We ran PET-OMat-S (machine-learned potential) on PbCdSSe (P6₃mc) (remark: without LO-TO splitting) and found that its highest optical phonon frequency at Γ is 207 cm^-1.

We ran MEAM (force field) on the (110) surface of rock-salt NbC (Fm-3m) (9.4 Å film) and found that its surface energy is 2.63 J/m^2. In the lab, NbC (Fm-3m) shows a mean surface energy of 2.35 J/m².

When a neutral vacant Te site in KLiTe (potassium lithium telluride) (P4/nmm) ((001) biaxial strain ε = +1.5%, 24-atom cell, relative to the pure elements) is calculated with PET-OMat-S (machine-learned potential), the defect formation enthalpy ΔH_f is 4.02 eV.

We ran PET-OMat-S (machine-learned potential) on Ge replacing Si (next to 1 Mo, 5 Si and 4 W) in W₂MoSi₆ (tungsten molybdenum silicide) (Immm) (1 out of 18) and found that its energy of substitution is 0.73 eV.

We ran PET-OMat-S (machine-learned potential) on a (100)-oriented surface of BaZn₂P₂ (barium zinc phosphide) (I4/mmm) (film thickness 4.0 Å) and found that its surface energy is 0.53 J/m^2.

We ran r2SCAN on a neutral Cd-on-As antisite in CdAs₂ (cadmium arsenide) (I4₁22) (24-site supercell, μ_As at the As-rich limit) and found that its defect formation enthalpy ΔH_f is 2.38 eV.

When the (11-20) surface of breithauptite (NiSb) (P63/mmc) (7.8 Å film) is calculated with PBE, the near-Fermi-level density of states (DOS, window half-width ≈ 0.4 eV) is 0.653 states/eV per atom.

When the chalcopyrite CuAlS₂(110) surface (film thickness 9.4 Å) is calculated with PBE, the E_vac − E_CBM is 4.05 eV.